Computed values

Crystal & Symmetry & Method & Softest optical mode frequency at q = 0 (negative if unstable) [cm⁻¹] & Mean clamped-ion dielectric constant & Long-wavelength index of refraction (isotropic average) \\
\hline
ordered AuAl0.5Ga0.5O2 & R-3m, No. 166 & r²SCAN+D3(BJ)-ATM & 54.70 & 7.493 & 2.737 \\